Calculated properties

We ran r2SCAN+rVV10 on Al-doped, O-deficient tetragonal ZrO2 (P42/nmc) with Al on 6.25% of cation sites and compensating vacancies on 1.56% of O sites (zero external stress, random alloy modelled by one Zr30Al2O63 SQS) and found that its Born effective charge Z* of Al (average) is 3.24 e, its Born effective charge Z* of Zr (average) is 5.37 e and its Born effective charge Z* of O (average) is -2.66 e.
We ran r2SCAN+rVV10 on the etch step (*O)3SiCl + HF(g) + HF(g) → (*O)3SiF + HCl(g) + HF(g) (HF replacing Cl, with a second HF as the proton's relay) on (101) surface of α-cristobalite SiO2 with 4.9 chlorine atoms per square nanometer (computational cell spanning 1.63 nm² in the surface plane) (remark: not checked against measurements) and found that its coadsorption energy E_coads of both reactant molecules (negative = bound) is -0.67 eV, its reaction energy ΔE_r (free reactants → free products) is -0.55 eV, its energy of the adsorbed products relative to the separated reactants is -1.08 eV and its energy change on desorption of both gaseous product molecules is 0.53 eV.
When the gas-phase reaction ZrCl3(OCH2CF3) → ZrCl3 + OCH2CF3 is calculated with ωB97M-V//PBE0-D3(BJ) (remark: not checked against measurements), the bond dissociation energy at 298 K (as an enthalpy) is 479.1 kJ mol⁻¹, the reaction free energy at 298 K and 1 bar is 426 kJ mol⁻¹, the reaction free energy at 500 K and 1 bar is 387 kJ mol⁻¹ and the reaction free energy at 700 K and 1 bar is 349 kJ mol⁻¹.
When Ga diffusion via vacancies in tetragonal copper dialuminide (No. 140) (substitutional on the Al site, paired with V_Al) is calculated with PBEsol on r2SCAN geometries (remark: not checked against measurements; an upper bound; activation energies built on it missed their lab check), the activation energy for migration within the (110) plane is 0.64 eV, the upper-bound activation energy for migration in three dimensions is 1.03 eV and the highest saddle-point energy for solute jumps, relative to the most stable solute–vacancy pair is 0.45 eV.
When the reaction SiCl4* → SiCl3* + Cl* on Si-terminated PtSi(011) (axes b < a < c) precovered with 15.8 Si per nm² (1.58 nm² of surface per periodic cell) is calculated with rev-vdW-DF2 (remark: the search may have missed a lower arrangement of the layer), the stretched Cl-Si bond length in the TS geometry (bond breaking) is 2.17 Å, the absolute value of the transition-state imaginary frequency, frozen slab is 42 1/cm, the net atomic Bader charges summed over the adsorbate in the transition state is -0.46 e and the ZPE(TS) − ZPE(reactant state) is -0.03 eV.
When the initial uptake of bis(tert-butylimido)bis(dimethylamido)molybdenum after the inhibitor 3-hexyne (100 Pa; a layer with a one-molecule gap in each cell wherever it stays) on bare TiN(100) versus amorphous SiO2 with 4.1 OH per nm² (partial pressure of the precursor: 10 Pa) is calculated with transition-state theory on optB88-vdW//r2SCAN+rVV10 (no better than guessing on published processes) (remark: r2SCAN+rVV10 missed its lab check on sticking probabilities; first steps on ideal surfaces, not a film's selectivity; one patch of a glass that a learned potential made; the limits are for a further step that takes 1 s or no time; the slab has a lower form; this approach missed its lab check on selectivity; uptake on SiO2 may be too high; uptake on TiN(100) is rough), the lower bound of log10 of the TiN(100)-to-SiO2 uptake-rate ratio at 150 °C is -17.0, the lower bound of log10 of the TiN(100)-to-SiO2 uptake-rate ratio at 250 °C is -18.2, the lower bound of log10 of the TiN(100)-to-SiO2 uptake-rate ratio at 350 °C is -18.9, the upper limit of log10 of the uptake rate on TiN(100) over that on SiO2 at 150 °C is -14.6, the upper limit of log10 of the uptake rate on TiN(100) over that on SiO2 at 250 °C is -14.0 and the upper limit of log10 of the uptake rate on TiN(100) over that on SiO2 at 350 °C is -13.5.
When the reaction O-[C5H13O2Si]* + HfCl4 → O-HfCl3* + [C5H13O2Si]Cl* at a full inhibitor layer of trimethoxy(propyl)silane (bound by Si(nPr)(OMe)3 + H* → SiC5H13O2* + CH4O; 2.0 per nm²), less one molecule per cell, on amorphous TiO2 with 4.1 OH per 100 Å² of surface (10 Pa gas pressure, 1.46 nm² cell) is calculated with transition-state theory on rev-vdW-DF2//r2SCAN+rVV10 (remark: not checked against measurements; one patch of a glass that a learned potential made; other bonds change too; the product can fall back, so it assumes a further step that takes 1 s; with estimated vibrations), the log10 of the site-normalized net reaction rate in s⁻¹ at 150 °C, with competing channels neglected is -12.5, the log10 of the site-normalized net reaction rate in s⁻¹ at 250 °C, with competing channels neglected is -10.2 and the log10 of the site-normalized net reaction rate in s⁻¹ at 350 °C, with competing channels neglected is -10.0.
When the reaction Si(OH)(OtBu)3 → C12H27O4Si* + H* (by O-H scission; Si(OH)(OtBu)3 = tris(tert-butoxy)(hydroxy)silane) on clean Mo(110) (cell footprint 1.12 nm²) is calculated with optB88-vdW//r2SCAN+rVV10 (remark: r2SCAN+rVV10 missed its lab check on barriers; crowded by its periodic images), the E_TS − E(separated reactants) is -1.51 eV.
We ran r2SCAN on interstitial oxygen in amorphous indium gallium zinc oxide (In:Ga:Zn = 2:1:2) (charge -1, with O bonded to Zn at 1.90 Å, Ga at 1.98 Å, In at 2.20 Å) (remark: a learned potential made the glass) and found that its Bader effective charge of that O is -1.14 e.
When an O atom (bonded to 1 In, 1 Ga and 1 Zn; 1.59 Å from the defect) at interstitial H (charge -1; as a hydroxyl; nearest metals Ga at 2.4 Å, Zn at 2.7 Å, In at 2.7 Å, In at 2.9 Å and Ga at 2.9 Å) in InGaZnO4 (amorphous, low density, 4.75 g/cm³) is calculated with r2SCAN (remark: such values missed their lab check; a learned potential made the glass; it may ionize in a larger cell; metals trap two of the electrons, and in HSE06 such forms are almost never as stable as charge +1), the ¹⁷O quadrupolar coupling constant C_Q is 3.73 MHz and the asymmetry parameter η of the electric field gradient tensor is 0.80.
When [Hf(C2H4NO2)(OH)4]- in aqueous media (distorted octahedral, singlet, ligand bound by 1 amine N and 1 carboxyl O; ligand, in any protonation state: glycinate) is calculated with ωB97M-V/SMD//B3LYP-D4 with no outer waters, the Wiberg bond order of the Hf–O(carboxyl) bond is 0.40, the Wiberg bond index (WBI) for Hf–N(amine) is 0.29, the min. Hf–O(hydroxo) Wiberg bond order (WBO) is 0.71 and the highest WBI among the Hf–OH bonds is 0.77.
When bis(cyclopentadienyl)dihydridomolybdenum adsorbed on amorphous Si3N4, surface groups: 4.3 NH2/nm² + 4.3 NH/nm² (cell footprint 1.16 nm²) is calculated with transition-state theory on r2SCAN+rVV10 (remark: not checked against measurements; one patch of a glass that a learned potential made; the slab has a lower form), the activation energy for molecular desorption from the Arrhenius equation at 250 °C is 0.76 eV, the log10(A_des / s⁻¹) for molecular desorption at 250 °C is 17.2, the log10 of the rate constant for non-dissociative desorption in s⁻¹ at 150 °C is 8.2, the log10 of the rate constant for non-dissociative desorption in s⁻¹ at 250 °C is 9.9, the log10 of the rate constant for non-dissociative desorption in s⁻¹ at 350 °C is 11.1 and the log10 of the rate constant for non-dissociative desorption in s⁻¹ at 450 °C is 11.9.
When one Cu atom on free-standing pristine monolayer h-BN, at 4% biaxial tension is calculated with RPBE on r2SCAN+rVV10 geometries (remark: not checked against measurements), the energy barrier for passing through the monolayer from the landing site is 5.55 eV.
When P_i in orthorhombic ordered Hf0.5Zr0.5O2 (No. 65) (atoms exchanged with reservoirs of the pure elements) is calculated with HSE06 (remark: a lower state may be missing; an unsure finite-size correction; not checked against measurements), the formation energy (E_F = E_g/2) is 0.89 eV, the equilibrium charge state for a mid-gap Fermi level is 5 e and the formation energy at the VBM for charge state +5 is -12.40 eV.
When SiCl2F_ads → SiCl2_ads + F_ads on silicon-terminated Mo5Si3(110) is calculated with optB88-vdW//rev-vdW-DF2 (remark: the same calculation in rev-vdW-DF2 missed its lab check), the energy barrier for the surface reaction from the adsorbed initial state is 0.60 eV.
When the reaction SiHCl* → SiCl* + H* on Ru(0001) is calculated with optB88-vdW//rev-vdW-DF2 (remark: the same calculation in rev-vdW-DF2 missed its lab check), the energy barrier for the surface reaction from the adsorbed initial state is 0.01 eV.
When the reaction SiH2Cl2(g) → SiHCl2* + H* (dissociative adsorption) at the two atoms of one dimer (bare Si and bare Si) on clean Si(001)-2×1, with one Sb atom in the nearest like top site that isn't bonded to the site (2.36 nm² cell) is calculated with rev-vdW-DF2//r2SCAN+rVV10 (remark: r2SCAN+rVV10 missed its lab check on barriers), the E_a (relative to the adsorbed state) is 0.27 eV, the saddle-point energy relative to the separated reactants is -0.14 eV, the reverse barrier is 2.09 eV and the maximum uphill energy along the reaction pathway, from any state to any later one is 0.27 eV.
We ran B2GP-PLYP-D3(BJ)//ωB97X-D3(BJ) on the gas-phase dissociative ionization e⁻ + SiF2(OH)2 → SiF2(OH)⁺ + OH + 2 e⁻ (remark: not checked against measurements) and found that its reaction threshold energy from thermochemistry at 0 K is 14.07 eV.
When rock salt AlN with Sr on 4.17% of the cation sites and Sn on 4.17% of the cation sites (stress-free, one quasi-random Al44Sr2Sn2N48 cell) is calculated with LDA (remark: the same calculation in r2SCAN+rVV10 missed its lab check), the energy referenced to the wurtzite polymorph is 299.2 meV per formula unit.
When oxygen interstitial (O_i) in amorphous In-Ga oxide with In:Ga = 2:1 (at a site where it rests at charge 0 as a peroxide ion, with O bonded to Ga at 2.03 Å, In at 2.17 Å, In at 2.58 Å, and O bonded to Ga at 2.13 Å, In at 2.23 Å) is calculated with DD-PBE0 (remark: a learned potential made the glass; not checked against measurements, and a related check on crystals missed; one site in one model), the (0/2−) thermodynamic transition level below the conduction band edge is 0.79 eV and the (0/2−) thermodynamic transition level above the valence band edge is 2.43 eV.
When randomly located platinum vacancy defects (V_Pt) in trigonal Pt2Al3 (No. 164) (15% of Pt sites, equivalent to 6.0 per 100 total lattice sites) is calculated with PBEsol, the calculated density is 8.82 g/cm^3 and the relative volume difference from the pristine crystal with the same number of sites (uncertain by 0.5 percentage points or more) is -2.1 %.
We ran r2SCAN on lutetium-doped wurtzite AlN (8.33% of cation sites) ((0001) growth plane, 0% biaxial strain, one quasi-random Al44Lu4N48 simulation cell, free of domain walls) (remark: not checked against measurements) and found that its e33 is 1.65 C/m², its e31 is -0.63 C/m², its e15 is -0.29 C/m² and its effective thin-film piezoelectric coefficient e31,f is -1.20 C/m².
We ran PBE0-D3(BJ)/SMD//B3LYP-D4 on the breaking of the Ge-O bond in a cluster model of GeO2, GeF3-OGe(OH)3, on reaction with H3PO4 in the aqueous phase (plus 3 explicit H2O, etchant conc. 1 M, proceeding associatively on a path other than the lowest found) (remark: this method missed its lab check; rough, as a constrained structure stands in for a saddle) and found that its overall free-energy barrier ΔG‡ (25 °C, largest climb from the reactants or any earlier minimum) is 46.7 kJ mol⁻¹.
When Mg_Sn in romarchite (tin(II) oxide) (growth conditions chosen to minimise the dopant's formation energy, chemical potentials of -3.13 eV (Mg) and 0 eV (Sn) referenced to the elements) is calculated with r2SCAN+rVV10 with HSE06 band edges (remark: an unsure finite-size correction; not checked against measurements), the formation energy at the VBM for charge state 0 is 0.99 eV and the formation energy (E_F = E_g/2) is 0.99 eV.
We ran PBEsol + Boltzmann transport with a constant mean free path on CaNiGa2 (Cmcm) (r2SCAN structure, axes a < c < b) (remark: the same calculation in r2SCAN missed its lab check) and found that its ordinary R_H at 295 K (H ∥ a, low-field limit, negative if electron-like) is -0.288 ×10⁻¹⁰ m³/C, its weak-field ordinary Hall coefficient at 295 K with the magnetic field along the b axis is 2.70 ×10⁻¹⁰ m³/C, its low-field ordinary R_H (295 K, H ∥ c) is -0.782 ×10⁻¹⁰ m³/C and its ordinary R_H at 295 K (low-field limit, directional average, negative if electron-like) is 0.544 ×10⁻¹⁰ m³/C.
We ran PBE0-D3(BJ)//ωB97X-D3(BJ) on the gas-phase dissociative ionization e⁻ + Al(iPr) → Al⁺ + iPr + 2 e⁻ (remark: not checked against measurements) and found that its reaction threshold energy from thermochemistry at 0 K is 8.50 eV.
We ran r2SCAN+rVV10 on a C atom (in C11H21O2; bonded to 4 C; one of 2 alike) of reacted 2,2,6,6-tetramethyl-3,5-heptanedione (enol) (turned into C11H21O2 (with H from the slab, on Si)) on Si(100)-(2×1), with one H on each dimer atom (coverage 0.42 per nm²) (remark: other products may be lower) and found that its C-C bond length (min) is 1.53 Å, its maximum bond distance r_max(C–C) is 1.55 Å and its height relative to the topmost heavy atom of the surface before adsorption is 3.3 Å.
When N_i in cubic elemental rhodium (No. 225) (supercell with 108 lattice sites) is calculated with r2SCAN (remark: not checked against measurements), the site preference energy over off-center N in a vacant Rh site (any replaced atom returned to the bulk) is 0.92 eV.
We ran rev-vdW-DF2 on crystalline HgCl2 (crystal of discrete molecules packed in Pnma, primitive cell of 4 f.u.) (remark: this method missed its lab check on differences between like compounds; melting and decomposition are ignored; this functional's sublimation energies depend on the pseudopotentials) and found that its log₁₀[p_vap(25 °C)/Pa] is -0.2, its log₁₀[p_vap(50 °C)/Pa] is 0.8, its log₁₀[p_vap(100 °C)/Pa] is 2.4, its log₁₀[p_vap(150 °C)/Pa] is 3.6 and its T_sub(P_vap = 1 Torr) is 364 K.
We ran CCSD(T)//ωB97X-D3(BJ) on gaseous MoF3(NH2) (name: amidotrifluoromolybdenum) (remark: not checked against measurements; spin-contaminated) and found that its vertical electron affinity is 0.54 eV.
When a Si dangling bond bonded to two C atoms and one N atom near the interface between nitrided SiO2 and 4H-SiC(11-20) (0.6 Å into the 4H-SiC from interface 1, total charge 0, reaction: Si-H + NH3 → Si-NH2 + H2) is calculated with HSE06 (remark: one path at one site in one model; not checked against measurements), the energy difference between final and initial states, E_f − E_i is -0.64 eV.
We ran PW6B95-D3(BJ)//ωB97X-D3(BJ) on the gas-phase addition Ta((CH3)3CN)(N(CH3)2)3 + H2 → TaH((CH3)3CNH)(N(CH3)2)3 (remark: not checked against measurements) and found that its enthalpy change of the reaction at 298 K is 19.1 kJ mol⁻¹.